Calculated properties

With RPBE, we obtain for a neutral As-on-Ga antisite defect (As_Ga) (site 1 of 2) in AlGa₃N₂As₂ (Cmm2) (32-atom cell, from the pure elements) (remark: doubtful: it includes the strain energy of another functional's geometry) a formation energy E_f of 1.47 eV.
With DFT (PBEsol), we obtain for a neutral vacancy on the Zr sublattice (V_Zr) in C15 W₂Zr (24-atom cell, W-rich) (remark: doubtful: it includes the strain energy of another functional's geometry) a formation energy E_f of 6.40 eV.
With DFT (PBEsol), we obtain for a neutral vacancy on the vanadium sublattice (v_V) in vanadium aluminum carbide MAX phase (P6₃/mmc) (32-atom cell, from the pure elements) a formation energy E_f of 4.00 eV.
Calculations on a neutral Si vacancy (site 3 of 5) in PdPt5GeSi5 (P4mm) (48-atom cell, from the pure elements) with DFT (PBE) (remark: doubtful: it includes the strain energy of another functional's geometry) yield a formation energy E_f of 0.55 eV.
Calculations on a neutral Al-on-P antisite (next to 1 Al and 3 Ga) in GaAlP2 (R3m) (28-atom cell, from the pure elements) with PET-OMat-S+D3(BJ) (machine-learned potential) yield a formation energy E_f of 3.40 eV.
Calculations on the neutral Al self-interstitial (Alᵢ) in zinc-blende aluminum phosphide (F4̄3m) (32-atom cell, Al-rich) with DFT (PBE) (remark: doubtful: it includes the strain energy of another functional's geometry) yield a formation energy E_f of 3.94 eV.
With DFT (PBE), we obtain for a neutral Na vacancy in NaCrN2 (I-42d) (32-atom cell, from the pure elements) a formation energy E_f of 1.39 eV.
With DFT (PBEsol), we obtain for a neutral Bi-on-As antisite defect (Bi_As) in BiAs (bismuth arsenide) (R3m) (32-atom cell, As-rich) a formation energy E_f of 0.47 eV.
Calculations on a neutral Cu vacancy (site 4 of 4) in InCu7O4 (P2/m) (24-atom cell, from the pure elements) with DFT (PBE) yield a formation energy E_f of -0.02 eV.
Calculations on the neutral C self-interstitial (Cᵢ) in TiHf₂C₃ (P3̄m1) (24-atom cell, from the pure elements) with PET-MAD-S 1.6 (machine-learned potential) yield a formation energy E_f of 2.73 eV.
With rSCAN, we obtain for a neutral vacancy on the P sublattice (V_P) in ordered AlAs₀.₅P₀.₅ (P4̄m2) (32-atom cell, from the pure elements) (remark: doubtful: it includes the strain energy of another functional's geometry) a formation energy E_f of 5.00 eV.
Calculations on the neutral Pb self-interstitial (Pbᵢ) in Sn₂Pb₅S₄Se₃ (C2) (28-atom cell, from the pure elements) with optB88-vdW (remark: doubtful: it includes the strain energy of another functional's geometry) yield a formation energy E_f of 3.83 eV.
With DFT (PBEsol), we obtain for the neutral Ta self-interstitial (Taᵢ) in Nb₂Ta₂C₃ (R3m) (28-atom cell, from the pure elements) a formation energy E_f of 8.45 eV.
With rSCAN, we obtain for a neutral Te-on-Se antisite defect (Te_Se) (site 1 of 2) in ordered ZnSe₀.₄Te₀.₆ (Cm) (30-atom cell, from the pure elements) (remark: doubtful: it includes the strain energy of another functional's geometry) a formation energy E_f of 0.55 eV.
With PET-OMAD-S+D3(BJ) (machine-learned potential), we obtain for a neutral vacancy on the Te sublattice (V_Te) (site 2 of 5) in BiSb₃SeTe₅ (Cm) (30-atom cell, from the pure elements) a formation energy E_f of 1.54 eV.
With PET-OMat-S (machine-learned potential), we obtain for the neutral Si self-interstitial (Siᵢ) in Li₁₅Si₄ (I4̄3d) (38-atom cell, Li-rich) a formation energy E_f of 1.37 eV.
With DFT (PBEsol), we obtain for a neutral As-on-In antisite defect (As_In) (next to 4 Sb) in AlIn₂Sb₂As (P3m1) (24-atom cell, from the pure elements) a formation energy E_f of 1.09 eV.
Calculations on a neutral vacancy on the Nb sublattice (V_Nb) in WNbSe₄ (Pmmn) (24-atom cell, from the pure elements) with r²SCAN+rVV10 (remark: doubtful: it includes the strain energy of another functional's geometry) yield a formation energy E_f of 5.27 eV.
Calculations on a neutral S-on-Se antisite defect (S_Se) in ordered GeS₀.₅Se₀.₅ (Cm) (36-atom cell, from the pure elements) with DFT (PBE) (remark: doubtful: it includes the strain energy of another functional's geometry) yield a formation energy E_f of -0.07 eV.
Calculations on a neutral vacancy on the Li sublattice (V_Li) in LiBr (lithium bromide) (I4/mmm) (under +2% of biaxial strain in the (001) plane, 32-atom cell, Br-rich) with MACE-MPA-0+D3(BJ) (machine-learned potential) yield a formation energy E_f of -0.06 eV.
Calculations on a neutral Cu-on-Ta antisite defect (Cu_Ta) in sulvanite-type copper tantalum selenide (32-atom cell, from the pure elements) with PET-OMat-S (machine-learned potential) yield a formation energy E_f of 4.08 eV.
Calculations on a neutral vacancy on the Te sublattice (V_Te) (site 5 of 7) in GeBiSb₃Te₇ (P3m1) (36-atom cell, from the pure elements) with rev-vdW-DF2 yield a formation energy E_f of 1.90 eV.
Calculations on a neutral vacancy on the N sublattice (V_N) in GaInNAs (P3m1) (36-atom cell, from the pure elements) with DFT (PBE) (remark: doubtful: it includes the strain energy of another functional's geometry) yield a formation energy E_f of 1.16 eV.
Calculations on the neutral N self-interstitial (Nᵢ) in ordered Hf₀.₅Zr₀.₅N (P6̄m2) (36-atom cell, from the pure elements) with DFT (PBE) yield a formation energy E_f of 2.99 eV.